{"formula": "L21 Co2FeAl(110) deposited on perovskite CaSnO3(001)", "xc": "r²SCAN+rVV10", "minimum distance across the interface d_min [angstrom]": 1.85, "dipole potential step across the interface [eV]": 1.28}